Q: What does r2SCAN+rVV10 give for CF$_{2}$ adsorbed on α-quartz SiO$_{2}$(10$\bar{1}$0) with 7.6 vicinal silanols per nm² (coverage 0.76 per nm², reacted: CHOF2 (with OH from the surface, on Si)) (remark: this method missed its lab check; other products may be lower)?
A: The energy of reactive adsorption from the gas phase, negative for exothermic adsorption is -1.23 eV.